Computed values

Formula  Space group  System  Method  Remark  Result  measured
BiGaNi6  Pmm2, #25  -  LDA  -  DOS near EF (about ±0.2 eV) 0.822 states/eV per atom  -
Mn2SeTe  -  nanosheet  PBEsol  -  DOS near EF (about ±0.2 eV) 0.565 states/eV per atom; degree of spin polarisation around EF 43.26 %; highest spin magnetic moment among all atomic sites 1.478 Bohr magnetons  -
CrF2  P42/mnm  -  PBE  not the ground state  DOS near EF (about ±0.2 eV) 0.457 states/eV per atom; highest spin magnetic moment among all atomic sites 3.647 Bohr magnetons  CrF2 (P21/c): ordered moment 3.96 μB (for Cr, 4.2 K)
Sn2CGe  R3m, #160  -1% (10-10) biaxial strain  LDA  -  DOS near EF (about ±0.2 eV) 0.162 states/eV per atom; ⟨vF⟩ 4.227 10⁵ m/s; strain energy Es 1.905 meV atom⁻¹; mean in-plane stress (negative in compression) -1.458 GPa  -